Computed values

According to transition-state theory on HSE06-D3(BJ)//r2SCAN+rVV10, tricarbonyl(trimethylenemethane)ruthenium adsorbed on a full inhibitor layer of (dimethylamino)trimethylsilane (bound by SiMe3(NMe2) → SiC3H9* + C2H6N*; 0.7 per nm²) on amorphous SiO2 after drying, with exposed, strained Si and a free OH coverage of 1.4 per nm² (1.45 nm² supercell) (remark: not checked against measurements; one patch of a glass that a learned potential made; the slab has a lower form; with estimated vibrations) has an Arrhenius parameter Ea of molecular desorption at 250 °C of 0.67 eV, a log10[k_des,mol (s⁻¹)] at 150 °C of 9.5, a log10[k_des,mol (s⁻¹)] at 250 °C of 11.1 and a log10[k_des,mol (s⁻¹)] at 350 °C of 12.1.

According to transition-state theory on rev-vdW-DF2//r2SCAN+rVV10, (1-ethyl-1,4-cyclohexadiene)(ethylbenzene)ruthenium adsorbed on bare a-HfO2 (1.19 nm² supercell) (remark: this method missed its lab check on desorption; one patch of a glass that a learned potential made) has an Arrhenius parameter Ea of molecular desorption at 250 °C of 1.31 eV, a log10[k_des,mol (s⁻¹)] at 150 °C of 3.0, a log10[k_des,mol (s⁻¹)] at 250 °C of 6.0, a log10[k_des,mol (s⁻¹)] at 350 °C of 8.0 and a log10[k_des,mol (s⁻¹)] at 450 °C of 9.4.

At the transition-state theory on r2SCAN+rVV10 level, H2O adsorbed on a full inhibitor layer of ethanethiol (bound by EtSH → C2H5S* + ½ H2; 6.1 per nm²) on clean tungsten (110) surface (1.48 nm² supercell) (remark: this method missed its lab check on layers' densities and losses) shows an Arrhenius parameter Ea of molecular desorption at 250 °C of 0.01 eV, a log10 of the prefactor of molecular desorption in s⁻¹ at 250 °C of 12.6, a log10[k_des,mol (s⁻¹)] at 150 °C of 12.4, a log10[k_des,mol (s⁻¹)] at 250 °C of 12.5, a log10[k_des,mol (s⁻¹)] at 350 °C of 12.5 and a log10[k_des,mol (s⁻¹)] at 450 °C of 12.5.

At the transition-state theory on optB88-vdW//r2SCAN+rVV10 level, MoCl5 adsorbed on a full inhibitor layer of 2,2,6,6-tetramethyl-3,5-heptanedione (enol) (bound by Hthd → C11H19O2* + ½ H2; 1.7 per nm²), less one molecule per cell, on bare TiN(100) surface (1.78 nm² supercell) (remark: not checked against measurements; its electronic state is in doubt; with estimated vibrations) shows an Arrhenius parameter Ea of molecular desorption at 400 °C of 6.03 eV, a log10[k_des,mol (s⁻¹)] at 250 °C of -38.8, a log10[k_des,mol (s⁻¹)] at 400 °C of -25.9 and a log10[k_des,mol (s⁻¹)] at 550 °C of -17.7.